First-principles data

PBEsol gives the (110) face of LiZrRhPb [F-43m, cubic] (13.7 Å slab) a surface energy of 1.60 J/m².
PBEsol predicts that the (11-20) face of Rh3Cu [R-3m, rhombohedral] (5.3 Å slab) has a surface energy of 2.75 J/m².
HSE06 predicts that the (010) surface of V2Se3 [P21/m] (6.5 Å film) (remark: doubtful: it includes the strain energy of another functional's geometry) has a surface energy of 0.71 J/m².
HSE06 predicts that the (100) face of Y5SiSe5 [C2/m, monoclinic] (12.1 Å slab) (remark: doubtful: it includes the strain energy of another functional's geometry) has a surface energy of 1.22 J/m².
r2SCAN+rVV10 gives the (11-20) face of Hf2NiCu3Al2 [P3m1, trigonal] (4.1 Å slab) (remark: doubtful: it includes the strain energy of another functional's geometry) a surface energy of 2.20 J/m².
AM05 gives the (100) surface of Rb2VCl3F [Immm] (10.5 Å film) (remark: not the ground state; doubtful: it includes the strain energy of another functional's geometry) a surface energy of 0.31 J/m².
HSE06 predicts that the (11-20) surface of Na5HCl4 [R-3m] (5.8 Å film) has a surface energy of 0.34 J/m².
PBEsol predicts that the (11-20) face of Ba2AuCuAs2 [P-6m2, hexagonal] (6.6 Å slab) has a surface energy of 0.77 J/m².